First-principles data

Compound, Space group, System, Functional, Remark, Result
monoclinic Pd₇Se₂, P2₁/c, -, DFT-PBEsol, -, magnetic moment 0.00 μB per atom
MgNi2F6, P42/mnm, "temperature: 300, grain: 20", DFT-HSE06, without scattering by spins, "lattice contribution to the thermal conductivity at room temperature, maximum over all directions (Boltzmann transport, HSE06) 15.62 W m⁻¹ K⁻¹; mean phonon thermal conductivity κph at room temperature for isotopically pure material (Boltzmann transport, HSE06) 13.03 W m⁻¹ K⁻¹; κph(300 K) along a from HSE06 Boltzmann transport calculations 11.48 W m⁻¹ K⁻¹; b-axis lattice thermal conductivity at room temperature (HSE06, phonon BTE) 11.48 W m⁻¹ K⁻¹; c-axis κl at room temperature obtained by solving the BTE at the HSE06 level 15.62 W m⁻¹ K⁻¹"
Cs2TlRuF6, Fm-3m, -, DFT-r2SCAN, -, crystallographic density Dx 5.69 g cm⁻³; energy relative to the most stable decomposition products 17 meV/atom; E_coh 3.91 eV atom⁻¹
GaAlO2, R-3m, -, DFT-r2SCAN, -, "phonon mean free path at 50% cumulative lattice thermal conductivity at room temperature (BTE, r2SCAN) 40.1 nm; four-phonon scattering fraction for heat-carrying modes at room temperature from the Boltzmann transport equation with r2SCAN 14.0 %"
monoclinic Zr₆ON₅, C2/m, -, DFT-r2SCAN, -, formation energy -2.06 eV atom⁻¹
tetragonal Ag₂CuSbSe₄, I4̄, -, r2SCAN+rVV10, -, crystallographic density Dx 5.87 g cm⁻³; energy relative to the most stable decomposition products 36 meV/atom; E_coh 3.16 eV atom⁻¹
orthorhombic TlMoO₂(PO₄), Fddd, -, DFT-r2SCAN, -, magnetic moment 0.00 μB per atom
rhombohedral Nb₈Fe, R3̄, -, r2SCAN+rVV10, -, crystallographic density Dx 8.60 g cm⁻³; energy relative to the most stable decomposition products 61 meV/atom; E_coh 6.51 eV atom⁻¹; electronic density of states at the Fermi level N(EF) 1.03 per eV per atom